- reaction Al(CH3CH(CH2)CH3)(Cp)* → Al(Cp)* + CH3CH(CH2)CH3* on Al-terminated D023-ZrAl3(110): rev-vdW-DF2 (remark: this method missed its lab check; no saddle, as the path falls straight to the products) barrier along the proposed path, relative to the adsorbed reactant 0.05 eV